crystal	symmetry	system	method	remark	result	measured
Sc2Co17B3	R-3m	-	PBE	-	net moment 0.96 μB/atom	-
fluorite ZrO2	-	-	PBE	-	energy of formation -3.38 eV/atom	ZrO2 (baddeleyite, P21/c): formation enthalpy = -1097.5 kJ/mol, or -3.7915 eV/atom (298.15 K)
PbGa2H2	P-3m1	-	SCAN	-	density of states within about 0.2 eV of the Fermi level 0.162 states/eV per atom	-
PtNiGe2	No. 31	-0.5% biaxial strain in the (001) plane	PET-OMat-S (machine-learned potential)	-	volume 15.4 Å³/atom	-
Mg2ZnO3	Pmmm	at 3 GPa	rigid-ion Morse (force field)	-	volume 9.2 Å³/atom	-
CuVOTe	No. 129	+1% biaxial strain in the (001) plane	PBE+U	-	net moment 0.52 μB/atom	-
Hg2STe	P-4m2	-	LDA	doubtful	shear modulus (Hill average) 10.99 GPa; Young's modulus (Hill average) 30.89 GPa; elastic constant C11 80.38 GPa; elastic constant C12 35.38 GPa; elastic constant C13 48.33 GPa; elastic constant C33 65.25 GPa	-
CoAg	No. 129	-	r²SCAN	doubtful: it includes the strain energy of another functional's geometry	energy of formation 0.22 eV/atom	-
AgInBi	Imm2	-2% uniaxial strain along [010]	WC	-	density of states within about 0.2 eV of the Fermi level 0.436 states/eV per atom; mean Fermi velocity 9.269 10⁵ m/s	-
ordered Ge0.2Si0.8C	No. 8	-	PET-MAD-S 1.6 (machine-learned potential)	-	elastic Debye temperature 996.0 K	-
AgScSe2	I41/amd	-	PBE	doubtful: the gap is so narrow that the bands may be inverted	hole mass (harmonic mean over directions) 0.450 m_e	-
ZnSiN2	No. 156	+1% uniaxial strain along [0001]	PBE	-	volume 10.9 Å³/atom	-
CoNiAl2	No. 123	-	PBEsol	-	net moment 0.11 μB/atom	-
La3ScIn4	No. 107	-	WC	-	density of states at the Fermi level 1.055 states/eV per atom	-
CaGa2	No. 194	+2% biaxial strain in the (0001) plane, other dimensions held	r²SCAN	without LO-TO splitting	top optical phonon 231 cm-1	-
BaGa2	No. 129	-	r²SCAN	-	lowest optical phonon at the zone centre (negative if imaginary) 73.39 cm⁻¹	-
In2GaN3	No. 164	-	GFN1-xTB (tight binding)	-	lowest optical phonon at the zone centre (negative if imaginary) 94.21 cm⁻¹	-
CdSnO3	R32	+3% biaxial strain in the (0001) plane, other dimensions held	MACE-MPA-0 (machine-learned potential)	-	lowest optical phonon at the zone centre (negative if imaginary) 58.52 cm⁻¹	-
GeO	-	sheet	HSEsol	-	computed smallest direct gap 3.259 eV	-
ordered W0.25Mo0.75S0.25Se1.75	-	2D form, -1% biaxial strain in its plane	r²SCAN	doubtful	electron affinity 3.95 eV	-
CaPbSn2O6	No. 121	-	MACE-MPA-0 (machine-learned potential)	-	volume 13.4 Å³/atom	-
SrAg2ZrTe4	Cmm2	-	SevenNet-l3i5 (machine-learned potential)	-	lowest optical phonon at the zone centre (negative if imaginary) 32.63 cm⁻¹	-
Ca3ScMnO6	No. 15	-	PBE+U	-	lattice constant a 8.832 Å; lattice constant b 9.381 Å; lattice constant c 6.646 Å; β of the conventional cell 91.90 °	-
TaAl2	P6222	-	RPBE	-	computed band gap 0.00 eV	-